DFT results

Within r²SCAN, Cs2PbCdF6 (space group Fm-3m) is found to have an average electron effective mass of 0.77 m₀.

Within r2SCAN+rVV10, C16H12O5Zn (space group P2/c) is found to have an average electron effective mass of 3.80 m₀.

Within r2SCAN+rVV10, FrH2I (space group Pmmn) is found to have an average electron effective mass of 0.83 m₀.

Within r2SCAN+rVV10, GdBiCuO4 (space group I4mm) is found to have an average electron effective mass of 0.82 m₀.

CsAgCrCl6 (space group C2) was studied in r2SCAN+U+rVV10, where its average electron effective mass equals 15.00 m₀.

Within r²SCAN, coesite (SiO2) (space group C2/c) is found to have an average electron effective mass of 0.48 m₀. In experiments on SiO2 (amorphous), the electron mass is 0.5 m_e (film, tunnelling effective mass, thermally grown thin oxide, Fowler-Nordheim tunnelling).

Within r²SCAN, Li3LaAs2 (space group P-3m1) is found to have an average electron effective mass of 0.38 m₀.

Within r2SCAN+rVV10, BaInBi (space group P3m1) is found to have an average electron effective mass of 0.23 m₀.

Within r2SCAN+rVV10, Sr3Bi2Se6 (space group R-3m) is found to have an average electron effective mass of 0.35 m₀.

Within r2SCAN+rVV10, C9H8N2 (space group Pc) is found to have an average electron effective mass of 8.40 m₀.

Sr2ZrTiO6 (space group I4/m) was studied in r²SCAN, where its average electron effective mass equals 0.86 m₀.

Ag9GaS6 (space group P1) was studied in r²SCAN, where its average electron effective mass equals 0.13 m₀.

C7H10N2O2 (space group P-1) was studied in r2SCAN+rVV10, where its average electron effective mass equals 8.30 m₀.

ErTmAg2S4 (space group P2/m) was studied in r2SCAN+rVV10, where its average electron effective mass equals 1.10 m₀.

Within r²SCAN, BiAlO3 (space group C2/c) is found to have an average electron effective mass of 0.33 m₀.

CoTi(PO4)2 (space group P1) was studied in r2SCAN+U, where its average electron effective mass equals 26.00 m₀.

Within r2SCAN+rVV10, C10H12N6O2 (space group P2_1/c) is found to have an average electron effective mass of 5.40 m₀.

Ba4AcIr3O12 (space group C2/m) was studied in r²SCAN, where its average electron effective mass equals 3.60 m₀.

C19H13ClN2 (space group P-1) was studied in r2SCAN+rVV10, where its average electron effective mass equals 3.20 m₀.

C15H17O4P (space group P2_1) was studied in r2SCAN+rVV10, where its average electron effective mass equals 3.80 m₀.

Within r²SCAN, NbMnFeSi (space group F-43m) is found to have an average electron effective mass of 0.30 m₀.

Within r²SCAN, SrBi2ZrO6 (space group R3) is found to have an average electron effective mass of 1.00 m₀.

K2NaPaSe4 (space group P2/m) was studied in r2SCAN+rVV10, where its average electron effective mass equals 9.70 m₀.

Within r²SCAN, LaMo2O7F (space group P2/c) is found to have an average electron effective mass of 3.60 m₀.

Na2Ca2ReO6 (space group C2/m) was studied in r²SCAN, where its average electron effective mass equals 5.10 m₀.

Within r2SCAN+U, Mg5MnO6 (space group C2/m) is found to have an average electron effective mass of 0.37 m₀.

LaGd3V4O16 (space group C222) was studied in r²SCAN, where its average electron effective mass equals 1.30 m₀.

Within r²SCAN, VSe (space group P6_3/mmc) is found to have an average electron effective mass of 1.60 m₀.

Within r2SCAN+rVV10, C18H20 (space group P2_1/c) is found to have an average electron effective mass of 3.40 m₀.

CuS2O5 (space group C2/c) was studied in r2SCAN+rVV10, where its average electron effective mass equals 12.00 m₀.

C9H11NO3S (space group P21/m) was studied in r2SCAN+rVV10, where its average electron effective mass equals 9.40 m₀.

Within r²SCAN, La2Hf2O5S2 (space group I4/mmm) is found to have an average electron effective mass of 0.71 m₀.